First-principles data

formula  system  method  remark  result
amorphous In-Ga-Zn-O (In:Ga:Zn = 3:2:1)  O atom (bonded to 3 In; 3.72 Å from the defect) at an O vacancy holding two H (charge 0; as two H on metals; the missing O was bonded to 2 In and 1 Zn; nearest metals In at 2.0 Å, Zn at 2.3 Å, In at 2.4 Å, Ga at 2.8 Å and Ga at 3.4 Å)  LAK on r²SCAN geometries  such values missed their lab check; a learned potential made the glass  nuclear quadrupole coupling constant C_Q of ¹⁷O 4.52 MHz
amorphous In-Zn oxide (In:Zn = 1:1)  O atom (neighbours Zn at 2.05 Å (which has 5 O), In at 2.11 Å (4 O), In at 2.28 Å (6 O), In at 2.32 Å (4 O); 2.62 Å from the defect) at an O vacancy holding two H (charge 0; as two H on metals; the missing O was bonded to 4 In; nearest metals In at 2.1 Å, In at 2.2 Å, In at 2.2 Å, In at 2.3 Å and Zn at 3.5 Å)  r²SCAN  such values missed their lab check; a learned potential made the glass  nuclear quadrupole coupling constant C_Q of ¹⁷O 2.32 MHz; asymmetry parameter of the nuclear quadrupole interaction 0.25
amorphous InGaZnO4 (a-InGaZnO4)  O atom (bonded to 1 In and 2 Ga at 1.85 to 2.16 Å), defect-free, melt-quenched sample 1  r²SCAN  such values missed their lab check; a learned potential made the glass  nuclear quadrupole coupling constant C_Q of ¹⁷O 5.17 MHz; asymmetry parameter of the nuclear quadrupole interaction 0.14
amorphous In-Ga oxide (In:Ga = 1:5)  O atom (bonded to 1 In and 2 Ga at 1.92 to 2.09 Å), defect-free, quenched sample 1  r²SCAN  such values missed their lab check; a learned potential made the glass  nuclear quadrupole coupling constant C_Q of ¹⁷O 5.03 MHz; asymmetry parameter of the nuclear quadrupole interaction 0.69
amorphous In-Ga-Zn oxide (In:Ga:Zn = 2:2:1)  O atom (bonded to 1 In, 1 Ga and 1 Zn; 3.35 Å from the defect) at interstitial H (charge +1; as a hydroxyl; nearest metals Ga at 2.3 Å, Ga at 2.5 Å, Ga at 2.6 Å, In at 2.7 Å and In at 3.5 Å)  r²SCAN  such values missed their lab check; a learned potential made the glass; includes a lasting rearrangement of the glass  nuclear quadrupole coupling constant C_Q of ¹⁷O 4.92 MHz; asymmetry parameter of the nuclear quadrupole interaction 0.81
amorphous In-Ga-Zn-O (In:Ga:Zn = 10:1:1)  O atom (bonded to 3 In; 3.19 Å from the defect) at interstitial H (charge -1; as a hydroxyl; nearest metals Zn at 2.5 Å, In at 2.6 Å, In at 2.7 Å, In at 3.4 Å and In at 3.6 Å)  HSE06 on r²SCAN geometries  such values missed their lab check; a learned potential made the glass; it may ionize in a larger cell; metals trap two of the electrons, and in HSE06 such forms are almost never as stable as charge +1; includes a lasting rearrangement of the glass  nuclear quadrupole coupling constant C_Q of ¹⁷O 5.00 MHz
amorphous Ga-Zn oxide (Ga:Zn = 1:1)  O atom (neighbours Ga at 1.93 Å (which has 4 O), Ga at 1.97 Å (5 O), Zn at 2.04 Å (5 O), Zn at 2.04 Å (4 O); 2.94 Å from the defect) at an O vacancy holding one H (charge +1; as H on metal; the missing O was bonded to 2 Ga and 2 Zn; nearest metals Zn at 1.8 Å, Zn at 2.0 Å, Ga at 2.5 Å, Zn at 3.0 Å and Ga at 3.0 Å)  LAK on r²SCAN geometries  such values missed their lab check; a learned potential made the glass  nuclear quadrupole coupling constant C_Q of ¹⁷O -2.81 MHz; asymmetry parameter of the nuclear quadrupole interaction 0.80
amorphous In-Ga-Zn-O (In:Ga:Zn = 5:1:3)  O atom (neighbours Zn at 1.92 Å (which has 4 O), In at 2.12 Å (6 O), In at 2.17 Å (6 O); 2.61 Å from the defect) at interstitial H (charge -1; as H on metal; nearest metals Zn at 1.7 Å, In at 1.7 Å, Zn at 2.5 Å, In at 3.1 Å and In at 3.3 Å)  r²SCAN  such values missed their lab check; a learned potential made the glass; usually not the lowest form at this charge  nuclear quadrupole coupling constant C_Q of ¹⁷O 4.67 MHz; asymmetry parameter of the nuclear quadrupole interaction 0.15